{"formula": "zinc-blende AlP", "case": "neutral P vacancy (V_P), 54-atom cell, P-rich", "xc": "PBE", "formation energy [eV]": 4.13}
{"formula": "ordered Ga0.2Al0.8As", "sg": "Cm", "case": "neutral H at an interstitial site (H_i), 30-atom cell, from the pure elements", "xc": "PBEsol", "remark": "doubtful: it includes the strain energy of another functional's geometry", "formation energy [eV]": 1.54}
{"formula": "ordered InP0.6Sb0.4", "sg": "Cm", "case": "neutral P antisite on the In site (P_In) (site 5 of 5), 30-atom cell, from the pure elements", "xc": "r2SCAN", "formation energy [eV]": 2.73}
{"formula": "hafnium zirconium tin oxide Hf2ZrSnO8", "sg": "Pmmm", "case": "neutral O vacancy (V_O) (next to 2 Hf and 1 Zr), 24-atom cell, from the pure elements", "xc": "MACE-MPA-0+D3(BJ) (machine-learned potential)", "formation energy [eV]": 6.03}